First-principles data

Crystal & Case & Functional & Remark & Anharmonic wavenumber ν̃_anh (Morse approximation) [1/cm] \\
\hline
α-cristobalite SiO2(101) with a single-silanol density of 4.9 nm⁻² & band of the O-H stretch of hydrogen-bonded OH bonded to Si (one mode per cell) at the reacting site after the step O-SiMe3* + AlCl3 → O-AlCl2* + SiMe3Cl (earlier: SiMe3(NMe2) binds at O-H and loses NMe2 as HNMe2), 1.6 nm² supercell & r2SCAN+rVV10 & such values missed their lab check in r2SCAN+rVV10; the product may have lower forms; rough for a hydrogen-bonded group & 3392 \\